Computed values

a hydrogen-like model (on r2SCAN's band mass) predicts that H at an interstitial site in Na3Cd2SbO6 (C2/c, no. 15) (remark: a hydrogen-like estimate) has a min(E_T − E_V, E_C − E_T) for the deepest defect level in DD-RSH-CAM of 0.04 eV and an E_C − E_D of interstitial hydrogen (DD-RSH-CAM) of 0.04 eV.